{"formula": "MgBeZn₄S₆", "sg": "P3m1", "xc": "r2SCAN", "remark": "without LO-TO splitting", "top zone-centre optical mode [1/cm]": 606}
{"formula": "Ca2ZnNi2", "sg": "Immm", "case": "+0.8% biaxial strain in the (100) plane", "xc": "r2SCAN", "remark": "without LO-TO splitting", "top zone-centre optical mode [1/cm]": 218}
{"formula": "CrB-type YGe", "sg": "Cmcm", "case": "uniaxial [100] strain of -3.6%", "xc": "r2SCAN", "remark": "without LO-TO splitting", "top zone-centre optical mode [1/cm]": 213}
{"formula": "LiCuGa₂Se₂S₂", "sg": "C2", "case": "(010) plane strained biaxially by +2.4%", "xc": "PET-OMat-S+D3(BJ) (machine-learned potential)", "remark": "without LO-TO splitting", "top zone-centre optical mode [1/cm]": 410}
{"formula": "SrCaAg₂Cu₂Si₄", "sg": "C222", "xc": "PBEsol", "remark": "without LO-TO splitting", "top zone-centre optical mode [1/cm]": 413}
{"formula": "SiSn", "sg": "P6₃mc", "case": "+2% biaxial (0001) strain at constant perpendicular cell length", "xc": "PET-OMAD-S (machine-learned potential)", "remark": "without LO-TO splitting", "top zone-centre optical mode [1/cm]": 328}
{"formula": "Pd₃HgO₆", "sg": "Cmmm", "xc": "PET-OMat-S (machine-learned potential)", "remark": "without LO-TO splitting", "top zone-centre optical mode [1/cm]": 623}
{"formula": "Al₅N₂PAs₂", "sg": "R3m", "xc": "PET-OMAD-S+D3(BJ) (machine-learned potential)", "remark": "without LO-TO splitting", "top zone-centre optical mode [1/cm]": 708}
{"formula": "Sc3GaAl2N6", "sg": "P3m1", "xc": "r2SCAN", "remark": "without LO-TO splitting", "top zone-centre optical mode [1/cm]": 793}
{"formula": "ScMoV₄", "sg": "F4̄3m", "xc": "r2SCAN", "remark": "without LO-TO splitting", "top zone-centre optical mode [1/cm]": 308}
{"formula": "Be2SSe", "sg": "P-4m2", "xc": "SOGGA", "remark": "without LO-TO splitting", "top zone-centre optical mode [1/cm]": 637}
{"formula": "SbAsN₆", "sg": "R3", "case": "uniaxial [112̄0] strain of +1.5%", "xc": "r2SCAN", "remark": "without LO-TO splitting", "top zone-centre optical mode [1/cm]": 895}